Computed values

When a sodium dopant on a tin site in tetragonal rutile stannic oxide (q = -3) is calculated with PBEsol (partly with r2SCAN force constants) + T-matrix (remark: not checked against measurements; the defect's scattering is probably a little low; a charged defect's resonance can depend on the cell's size; the change in the bonds probably reaches beyond the atoms calculated), the minimum resonant phonon-scattering frequency, sharp or broad, from the phase shifts δ(ω) is 2.7 THz.
We ran r2SCAN + T-matrix on a tungsten dopant on a germanium site in zinc-blende GeSi (ordered approximant, net defect charge -2 e) (remark: not checked against measurements; the real, disordered material conducts heat much less well) and found that its minimum resonant phonon-scattering frequency, sharp or broad, from the phase shifts δ(ω) is 2.4 THz.